Calculated properties

Task: estimate the PET-MAD-S 1.6 (machine-learned potential) result for CaIn2 [P63/mmc].
Answer: formation energy per atom -0.58 eV atom⁻¹

Task: estimate the r2SCAN+rVV10 result for HfMn [Fd$\bar{3}$m] (remark: doubtful: it includes the strain energy of another functional's geometry).
Answer: formation energy per atom -0.01 eV atom⁻¹

Task: estimate the r2SCAN meta-GGA result for the (100) surface of HfNbTi2O8 [Cmmm] (9.9 Å film).
Answer: surface energy σ 1.07 J/m^2

Q: What does HSE06 hybrid DFT give for vanadium at the Nb position (6-fold site) in CaNb$_{3}$O$_{6}$ [Immm] (1 in 12) (remark: doubtful: the cells may be in different spin or electronic states, so their differences needn't come from the stated change)?
A: The average DOS within approximately ±0.4 eV of the Fermi level is 0.093 states/eV per atom.